Simulation summary

We ran ensemble Monte Carlo (on r2SCAN's valleys corrected by HSE06) on chalcopyrite cadmium germanium diphosphide (I-42d) (bands: hse06, direction: fastest, kelvin: 300, field: 20, length: 50) and found that its peak electron drift velocity is 1.67 10⁷ cm/s, its percentage fall in electron velocity from its maximum on doubling the field is 31 %, its v_drift (electrons, F = 20 kV/cm) is 1.02 10⁷ cm/s and its average electron velocity over the first 50 nm at 20 kV/cm is 1.97 10⁷ cm/s.
When Mg2 O4 Pb1 (Imma) (bands: hse06, direction: fastest, kelvin: 300, field: 100, length: 50) is calculated with ensemble Monte Carlo (on r2SCAN's valleys corrected by HSE06), the peak electron drift velocity is 2.30 10⁷ cm/s, the applied field needed to bring electrons to 90% of their highest drift velocity is 310 kV/cm, the v_drift (electrons, F = 100 kV/cm) is 1.30 10⁷ cm/s, the average electron energy at 100 kV/cm is 0.059 eV, the average electron velocity over the first 50 nm at 100 kV/cm is 1.23 10⁷ cm/s and the electron drift mobility in the field direction from Monte Carlo simulation is 300 cm²/(V s).
We ran ensemble Monte Carlo (on r2SCAN's valleys corrected by HSE06) on LiGa2AsTe2 (Cmc21) (bands: hse06, direction: fastest, kelvin: 300, field: 100, length: 50) and found that its peak electron drift velocity is 1.44 10⁷ cm/s, its applied field needed to bring electrons to 90% of their highest drift velocity is 11 kV/cm, its electric field at peak electron drift velocity is 14 kV/cm, its percentage fall in electron velocity from its maximum on doubling the field is 39 %, its v_drift (electrons, F = 100 kV/cm) is 0.39 10⁷ cm/s and its average electron energy at 100 kV/cm is 0.423 eV.
We ran ensemble Monte Carlo (on r2SCAN's valleys corrected by HSE06) on ordered In0.5Ga0.5S (R3m) (bands: hse06, direction: fastest, kelvin: 300, field: 100, length: 50) and found that its peak electron drift velocity is 1.11 10⁷ cm/s, its applied field needed to bring electrons to 90% of their highest drift velocity is 42 kV/cm, its electric field at peak electron drift velocity is 59 kV/cm, its percentage fall in electron velocity from its maximum on doubling the field is 32 %, its v_drift (electrons, F = 100 kV/cm) is 0.85 10⁷ cm/s and its average electron energy at 100 kV/cm is 0.286 eV.
We ran ensemble Monte Carlo (on r2SCAN's valleys corrected by HSE06) on Be1 S2 Zn1 (Pmn21) (bands: hse06, direction: fastest, kelvin: 300, field: 100, length: 50) and found that its peak electron drift velocity is 1.58 10⁷ cm/s, its applied field needed to bring electrons to 90% of their highest drift velocity is 98 kV/cm, its percentage fall in electron velocity from its maximum on doubling the field is 9 %, its v_drift (electrons, F = 100 kV/cm) is 1.44 10⁷ cm/s, its average electron energy at 100 kV/cm is 0.095 eV and its average electron velocity over the first 50 nm at 100 kV/cm is 1.39 10⁷ cm/s.
When Ag1 Hg1 In1 S4 Zn1 (I-4) (bands: hse06, direction: fastest, kelvin: 300, field: 100, length: 50) is calculated with ensemble Monte Carlo (on r2SCAN's valleys corrected by HSE06), the peak electron drift velocity is 1.99 10⁷ cm/s, the applied field needed to bring electrons to 90% of their highest drift velocity is 32 kV/cm, the electric field at peak electron drift velocity is 42 kV/cm, the percentage fall in electron velocity from its maximum on doubling the field is 32 %, the v_drift (electrons, F = 100 kV/cm) is 1.19 10⁷ cm/s and the average electron energy at 100 kV/cm is 1.045 eV.
We ran ensemble Monte Carlo (on r2SCAN's valleys corrected by HSE06) on ordered LiGa1.5Al0.5AsTe2 (Cm) (bands: hse06, direction: fastest, kelvin: 300, field: 100, length: 50) and found that its peak electron drift velocity is 1.36 10⁷ cm/s, its applied field needed to bring electrons to 90% of their highest drift velocity is 13 kV/cm, its electric field at peak electron drift velocity is 18 kV/cm, its percentage fall in electron velocity from its maximum on doubling the field is 32 %, its v_drift (electrons, F = 100 kV/cm) is 0.67 10⁷ cm/s and its average electron energy at 100 kV/cm is 0.390 eV.
When Al2 Mg1 Se4 (I-42m) (bands: hse06, direction: fastest, kelvin: 300, field: 100, length: 50) is calculated with ensemble Monte Carlo (on r2SCAN's valleys corrected by HSE06), the peak electron drift velocity is 1.52 10⁷ cm/s, the applied field needed to bring electrons to 90% of their highest drift velocity is 53 kV/cm, the percentage fall in electron velocity from its maximum on doubling the field is 16 %, the v_drift (electrons, F = 100 kV/cm) is 1.48 10⁷ cm/s, the average electron energy at 100 kV/cm is 0.222 eV and the average electron velocity over the first 50 nm at 100 kV/cm is 1.71 10⁷ cm/s.